Calculated properties

At the r2SCAN meta-GGA level, monoclinic Pd₃BaLi₉ [C2/m] shows a magnetization M of 0.0 μ_B/atom.
At the r²SCAN+rVV10 level, orthorhombic Ta₃LaO₉ [Cmcm] shows a magnetization M of 0.0 μ_B/atom.
At the r²SCAN+U level, Sr16V12O39 [P1] (remark: the magnetic order is undecided) shows a magnetization M of 0.0 μ_B/atom.
According to r2SCAN meta-GGA, cubic AgPd₂Mg [Fm-3m] has a magnetization M of 0.0 μ_B/atom.
At the r2SCAN meta-GGA level, orthorhombic MnMoZr [Cmcm] shows a magnetization M of 0.0 μ_B/atom.
According to r2SCAN meta-GGA, trigonal Sc₂N [P-3m1] has a magnetization M of 0.0 μ_B/atom.
At the r2SCAN meta-GGA level, tetragonal GaGdGe [I4₁md] shows a magnetization M of 0.0 μ_B/atom.
According to r2SCAN meta-GGA, tetragonal Pt₆ZrMg [P4/mmm] has a magnetization M of 0.0 μ_B/atom.